DFT results

- SrCaN4 (C2): MACE-MPA-0 (machine-learned potential) (remark: without LO-TO splitting) top zone-centre optical mode 1478 cm^-1
- Nb4Mn (I4/m), +1% biaxial strain in the (001) plane: PET-MAD-S 1.6 (machine-learned potential) (remark: without LO-TO splitting) top zone-centre optical mode 241 cm^-1